DFT results

An ordered monolayer of the carboxylic acid C12H24O3 (R-COOH → RCOO* + ½ H2, R = 11-hydroxyundecyl) on (110) face of bare tantalum (areal density 5.21 nm⁻², 2-molecule supercell) was studied in r2SCAN+rVV10 on rev-vdW-DF2 geometries (remark: this kind of calculation missed its lab check; such changes were mostly too negative; a carboxylate has bent over, and binds through its carbon too), where its work function change upon coating equals -0.92 eV.
An ordered monolayer of the carboxylic acid C9H18O2 (R-COOH → RCOO* + ½ H2, R = octyl) on (111) face of bare aluminum (areal density 4.84 nm⁻², 1-molecule supercell) was studied in BEEF-vdW on rev-vdW-DF2 geometries (remark: this kind of calculation missed its lab check; such changes were mostly too negative; a thicker slab binds a little more weakly), where its work function change upon coating equals -1.84 eV.
An ordered monolayer of the sulfonic acid C10H5F17O3S (R-SO3H → RSO3* + H*, R = 1H,1H,2H,2H-perfluorodecyl, H* on a surface anion) on uncovered (0001) surface of the hexagonal phase of La2O3 (areal density 2.99 nm⁻², 2-molecule supercell) was studied in rev-vdW-DF2 (remark: this kind of calculation missed its lab check; such changes were mostly too negative; includes a rearrangement of the surface), where its vacuum level shift ΔE_vac on coating, excluding band bending equals -0.46 eV.
Within optB88-vdW on rev-vdW-DF2 geometries, an ordered monolayer of the phosphonic acid C6H7O3P (R-PO(OH)2 → RPO3H* + H*, R = phenyl, H* on a surface anion) on bare rutile SnO2(110) (3.11 molecules per nm², 2 per cell) (remark: this kind of calculation missed its lab check; sensitive to the slab's thickness; such changes were mostly too negative; a proton has passed between the heads, so the equation gives their average form) is found to have a vacuum level shift ΔE_vac on coating, excluding band bending of -1.78 eV.
An ordered monolayer of the phosphonic acid C12H24F3O3P (R-PO(OH)2 → RPO3H* + ½ H2, R = 12,12,12-trifluorododecyl) on bare Ag(111) (4.63 molecules per nm², 1 per cell) was studied in rev-vdW-DF2 (remark: this kind of calculation missed its lab check; such changes were mostly too negative), where its work function change upon coating equals 0.77 eV.
An ordered monolayer of the sulfonic acid C10H5F17O3S (R-SO3H → RSO3* + ½ H2, R = 1H,1H,2H,2H-perfluorodecyl) on bare RuAl(110) (2.28 molecules per nm², 2 per cell) was studied in r2SCAN+rVV10 on rev-vdW-DF2 geometries (remark: this kind of calculation missed its lab check; r2SCAN+rVV10's magnetism here may be an artefact; such changes were mostly too negative), where its work function change upon coating equals -0.31 eV.
An ordered monolayer of the alkyne C8H6 (R-C≡CH → RCC* + ½ H2, R = phenyl) on (111) face of bare platinum (areal density 5 nm⁻², 2-molecule supercell) was studied in BEEF-vdW on rev-vdW-DF2 geometries (remark: this kind of calculation missed its lab check; such changes were mostly too negative; includes a rearrangement of the surface), where its work function change upon coating equals -2.37 eV.
Within optB88-vdW on rev-vdW-DF2 geometries, an ordered monolayer of the phosphonic acid C6H7O3P (R-PO(OH)2 → RPO3H* + ½ H2, R = phenyl) on bare TiC(100) (3.06 molecules per nm², 2 per cell) (remark: this kind of calculation missed its lab check; such changes were mostly too negative; noisy by about 0.05 eV) is found to have a work function change upon coating of -0.37 eV.